Computed values

CuHg2InSe4 (Cm) | r2SCAN | magnetization M: 0.00 μB/atom
tetragonal Cu$_{15}$AgAl$_4$ (P4/mmm) | r2SCAN | magnetization M: 0.00 μB/atom
triclinic YZn$_{15}$V$_{16}$O$_{48}$ (P1) | r2SCAN+U (remark: the magnetic order is undecided) | magnetization M: 0.21 μB/atom
Cr3TiTe8 (P-3m1) | r2SCAN+rVV10 | magnetization M: 0.64 μB/atom
orthorhombic Ag$_2$CuSbS$_4$ (Pmn2$_1$) | HSE06 | magnetization M: 0.00 μB/atom
palmierite-type Ba$_3$Nb$_2$O$_8$ | HSE06 | magnetization M: 0.00 μB/atom
monoclinic SrV$_8$O$_{18}$ (P2/c) | r2SCAN+U (remark: the magnetic order is undecided) | magnetization M: 0.00 μB/atom
orthorhombic Sm$_3$WO$_7$ (C222$_1$) | r2SCAN (remark: 4f moments left out; the magnetic order is undecided) | magnetization M: 0.09 μB/atom
monoclinic Al$_3$BN$_4$ (Cm) | HSE06 | magnetization M: 0.00 μB/atom
tetragonal Na$_3$Sn (I4/mmm) | r2SCAN | magnetization M: 0.00 μB/atom
tetragonal InAsS$_4$ (I-4) | r2SCAN+rVV10 | magnetization M: 0.00 μB/atom
cubic spinel CuIn$_5$S$_8$ | r2SCAN | magnetization M: 0.00 μB/atom
orthorhombic KHo$_2$CuSe$_4$ (Cmcm) | r2SCAN (remark: 4f moments left out) | magnetization M: 0.00 μB/atom
cubic BaMg$_{12}$Cd$_3$Te$_{16}$ (I-43m) | HSEsol | magnetization M: 0.00 μB/atom
rhombohedral Ca$_3$PbS$_4$ (R-3m) | optB86b-vdW | magnetization M: 0.00 μB/atom
rhombohedral NaYTe$_2$ (R-3m) | r2SCAN+rVV10 | magnetization M: 0.00 μB/atom
orthorhombic Ge$_2$Ta$_2$O$_7$ (Cmc2$_1$) | HSE06 | magnetization M: 0.00 μB/atom
tetragonal Sr$_2$CuAl$_7$ (I4/mmm) | r2SCAN | magnetization M: 0.00 μB/atom
orthorhombic CaNb$_3$O$_6$ (Immm) | HSE06 (remark: the magnetic order is undecided) | magnetization M: 0.00 μB/atom
triclinic Pb$_{15}$WS$_{48}$ (P1) | r2SCAN+rVV10 | magnetization M: 0.00 μB/atom
rhombohedral Zr$_8$N$_5$ (R-3m) | r2SCAN | magnetization M: 0.00 μB/atom
tetragonal Ga$_2$BiAs (I-42d) | HSE06+D3 | magnetization M: 0.00 μB/atom
orthorhombic Li$_2$CdCl$_4$ (Imma) | r2SCAN | magnetization M: 0.00 μB/atom
V$_2$CAs MAX phase | r2SCAN | magnetization M: 0.00 μB/atom